Computed values

Formula & Case & Theory & Remark & Result \\
\hline
hydrogen interstitial near the interface between orthorhombic Hf₀.₅Zr₀.₅O₂(100) and amorphous SiO₂ & site 2.3 Å deep in the orthorhombic Hf₀.₅Zr₀.₅O₂ from interface 1, bound to 1 O (charge +1) or to 1 Si (charge -1) & r2SCAN & one site in one model; one charge is only metastable; the H stays a proton, with its electrons on the stack's own atoms; its depth differs with its charge; the same calculation in HSE06 missed its lab check & (+1/0) charge transition level above the VBM of orthorhombic Hf₀.₅Zr₀.₅O₂ 4.47 eV \\
an O vacancy with added 2 F near the interface of orthorhombic Hf0.5Zr0.5O2(100) on amorphous Al2O3 & 0.0 Å into the amorphous Al2O3 from interface 1 & r2SCAN & one site in one model; the glass itself may hold the carrier; includes a wider rearrangement of the stack; involves a charge at which the stack's own anions bond to each other; the same calculation in HSE06 missed its lab check & (+2/0) charge transition level above the VBM of orthorhombic Hf₀.₅Zr₀.₅O₂ 0.70 eV \\